{"compound": "hcp Ru(0001) / 4 atomic planes of CsCl-type NiAl(110) / hcp Ru(0001) junction", "system": "listed bottom to top, 13:7:13 surface-cell match, strain ≤ 1.5%, close-packed rows parallel", "method": "DFT (r2SCAN)", "remark": "an idealized interface", "NiAl/upper Ru interfacial interlayer spacing [Å]": 2.19, "closest Al-Ru approach between the NiAl and the upper Ru [Å]": 2.53, "closest Ni-Ru approach between the NiAl and the upper Ru [Å]": 2.56}
{"compound": "Ru(0001) / 3-atomic-plane TiN(111) (rock salt, N termination) / Ru(0001), with hcp Ru", "system": "bottom-up layer order, 9:7:9 surface meshes in the common cell, largest strain 1.6%, in-plane misorientation of close-packed rows 19° between layers 1 and 2 and 19° between layers 2 and 3", "method": "DFT (r2SCAN)", "remark": "an idealized interface", "TiN/upper Ru interfacial interlayer spacing [Å]": 1.64, "closest N-Ru approach between the TiN and the upper Ru [Å]": 1.97, "closest Ti-Ru approach between the TiN and the upper Ru [Å]": 2.78}
{"compound": "fcc Rh(001) / 4 atomic planes of rock-salt TiN(001) / fcc Rh(001) junction", "system": "bottom-up layer order, 5:4:5 surface meshes in the common cell, largest strain 0.3%, in-plane misorientation of close-packed rows 27° between layers 1 and 2 and 27° between layers 2 and 3", "method": "DFT (r2SCAN)", "remark": "an idealized interface", "TiN/upper Rh interfacial interlayer spacing [Å]": 2.27, "closest N-Rh approach between the TiN and the upper Rh [Å]": 2.14, "closest Ti-Rh approach between the TiN and the upper Rh [Å]": 2.48}